| Crystal | Space group | Case | Theory | Remark | Result |
|---|---|---|---|---|---|
| Sn2GeTe4 | P-1 | neutral Ge vacancy, 35-atom cell, from the pure elements | r2SCAN+rVV10+SOC | doubtful: it includes the strain energy of another functional's geometry | formation energy E$_{f}$ 0.1 eV |
| Zr$_{5}$Ni$_{2}$ | C2/c | - | r²SCAN | - | shortest nearest-neighbor distance 2.554 Å |
| Sc$_{5}$Ga$_{2}$Si | Fmmm | neutral vacant Sc site (11-fold site), 32-atom supercell | PBEsol | doubtful: it relaxed to a cell whose proportions differ from the given one's by over 8% | density of states N(E) averaged over approximately E$_{F}$ ± 0.4 eV 1.012 states/eV per atom |
| (10$\bar{1}$0) NiPtBi$_{2}$ surface | P$\bar{3}$m1 | film thickness 11.1 Å | r2SCAN+rVV10 | - | density of states N(E) averaged over approximately E$_{F}$ ± 0.2 eV 0.531 states/eV per atom |
| LaYSeS | R3m | - | HSE12s | - | density of states N(E) averaged over approximately E$_{F}$ ± 0.4 eV 0.363 states/eV per atom |
| Mg$_{4}$RhAu$_{2}$Ag | R$\bar{3}$m | - | r²SCAN | - | density of states N(E) averaged over approximately E$_{F}$ ± 0.4 eV 0.312 states/eV per atom |
| LaNiO6At | P312 | neutral La interstitial, 27-atom cell | LC-ωPBE | - | computed widest DOS gap near the Fermi level E$_{F}$ 6.408 eV; computed energy gap between occupied and unoccupied states 6.408 eV; cell spin magnetic moment 3 Bohr magnetons; maximum spin magnetic moment on a single atom 0.849 Bohr magnetons |
| Sr3Fe2SnO9 | P-3m1 | - | HSE06 | - | density of states N(E) averaged over approximately E$_{F}$ ± 0.4 eV 0.053 states/eV per atom; spin polarisation near the Fermi level 93.38 %; maximum spin magnetic moment on a single atom 3.650 Bohr magnetons |
| ordered CdSe$_{0.75}$Te$_{0.25}$ | Pm | As replacing Se (site 3 of 3), substituted fraction x = 1/12 | HSE06 | doubtful: it includes the strain energy of another functional's geometry | energy of substitution 2.5 eV |
| Sr$_{5}$Au$_{4}$Ge | P4/mmm | Ba replacing Sr (site 3 of 3), substituted fraction x = 1/20 | HSE06 | - | energy of substitution 0.0 eV |
| CdSiN2 | Pna21 | - | HSE06 | - | computed minimum vertical band gap 3.378 eV |
| CaRu2As2 | I4/mmm | - | HSE12 | - | density of states N(E) averaged over approximately E$_{F}$ ± 0.2 eV 0.188 states/eV per atom |
| ordered CdSe$_{0.2}$Te$_{0.8}$ | I$\bar{4}$m2 | - | PBEsol | - | single-crystal elastic constant C13 37.06 GPa; single-crystal elastic constant C33 53.41 GPa; single-crystal elastic constant C44 20.04 GPa; Poisson's ratio ν$_{H}$ in the Hill approximation 0.350; polycrystalline longitudinal sound velocity 3.275 km s⁻¹; shear sound speed (polycrystalline) 1.573 km s⁻¹ |
| VSnS$_{4}$ | C2/m | freestanding sheet, number of layers: 1 | HSE06+D3(BJ) | doubtful: the cells may be in different spin or electronic states, so their differences needn't come from the stated change | computed bandgap energy 0.5 eV |
| Sr3Ca3SnSi2 | P-62c | - | PBEsol | - | formation enthalpy -0.5 eV/atom |
| Ti$_{3}$Bi | C2 | neutral vacant Ti site (11-fold site), 32-atom supercell, Ti-rich conditions | r2SCAN+D3(BJ)-ATM | doubtful: it includes the strain energy of another functional's geometry | formation energy E$_{f}$ 2.0 eV |
| ordered Sn$_{0.25}$Si$_{0.25}$Ge$_{0.5}$ | C222 | neutral vacant Si site (site 1 of 2), 24-atom cell, chemical potentials of the pure elements | LDA | - | formation energy E$_{f}$ 2.4 eV |
| (001) FeAl$_{5}$ surface | Pmma | film thickness 6.9 Å | r2SCAN+rVV10 | - | E$_{vac}$ − E$_{F}$ 4.4 eV |
| (001) BaMgS$_{2}$ surface | Pnma | film thickness 13.8 Å | HSE06 | doubtful: the cell's symmetry or starting geometry may have kept it from a lower structure | ionization potential (IP) 6.3 eV |
| NiSiO$_{3}$ | C2/c | neutral vacant Ni site (4-fold site), 40-atom cell, chemical potentials of the pure elements | HSE06 | - | formation energy E$_{f}$ 5.8 eV |
| (110) Rh$_{3}$Cu$_{7}$ surface | C2/m | film thickness 3.5 Å | BEEF-vdW | - | density of states N(E) averaged over approximately E$_{F}$ ± 0.2 eV 1.288 states/eV per atom |
| Y$_{3}$Pt$_{2}$Ni | P2$_{1}$/m | Sr replacing Y (next to 1 Ni and 6 Pt), substituted fraction x = 1/12 | BEEF-vdW | - | density of states N(E) averaged over approximately E$_{F}$ ± 0.4 eV 0.646 states/eV per atom |
| (010) MgCd$_{2}$O$_{3}$ surface | Cc | film thickness 5.2 Å | GW (G0W0@r2SCAN) | - | computed minimum vertical band gap 3.467 eV |
| Rh4NiIn5 | P4/mmm | (110) surface, 4.4 Å film | r2SCAN+rVV10 | - | density of states N(E) averaged over approximately E$_{F}$ ± 0.2 eV 0.584 states/eV per atom |
| (100) ordered Mg$_{0.5}$Zn$_{0.5}$O surface | Pmmn | film thickness 6.0 Å | rigid-ion Morse (force field) | - | E$_{surf}$ 2.0 J/m2 |
| Ta$_{2}$Nb$_{2}$Mn | I4/mmm | - | PET-OMat-S (machine-learned potential) | without LO-TO splitting | highest optical phonon frequency at Γ 245 cm⁻¹ |
| (0001) CeBr$_{3}$ surface | P6$_{3}$/m | film thickness 12.9 Å | PBEsol | - | E$_{surf}$ 0.3 J/m2 |
| Mg$_{3}$Y$_{3}$Zn$_{2}$Al | - | (10$\bar{1}$0)-oriented film, thickness ≈ 13 Å, indices referred to the ordered cell, Gd substituted for the outermost Y | r²SCAN | - | magnetic moment 1.0 μB per atom |
| (010) double perovskite LiLa$_{2}$SbO$_{6}$ surface | - | film thickness 8.6 Å | vdW-DF-cx | - | electron affinity 2.9 eV |
| Pt$_{4}$Ni$_{4}$Ga | I4/mmm | - | r²SCAN | doubtful | softest optical mode frequency at q = 0 (negative if unstable) 94.55 cm⁻¹ |
| Be$_{2}$HgZnTe$_{4}$ | Cm | - | r²SCAN | - | directional harmonic mean hole mass ⟨1/m$_{h}$*⟩⁻¹ 0.301 m₀ |
| Ba$_{2}$ZnSn | Fm$\bar{3}$m | - | PBEsol | - | polycrystalline longitudinal sound velocity 3.036 km s⁻¹; shear sound speed (polycrystalline) 1.752 km s⁻¹; Debye temperature from elastic constants 177.5 K |